Task: estimate the LDA result for Pt2CoTi3Ge3 (R32).
Answer: mean density of states in a window of roughly ±0.4 eV centred on E_F 0.680 states/eV per atom

Q: What does HSE06 give for MoLiRb2F6 (Fm-3m) (on the lattice of K2LiMoF6)?
A: The mean NN distance is 2.220 Å and the mean Rb-site bond distance (CN = 12) is 2.908 Å.

Task: estimate the r2SCAN result for WK2OCl5 (I4mm) (on the lattice of Rb2WOCl5).
Answer: mean density of states in a window of roughly ±0.2 eV centred on E_F 0.442 states/eV per atom

Task: estimate the r2SCAN result for Pb2SiS4 (lead thiosilicate) (Ama2).
Answer: lowest optical phonon frequency at Γ (imaginary shown as negative) 26.06 cm⁻¹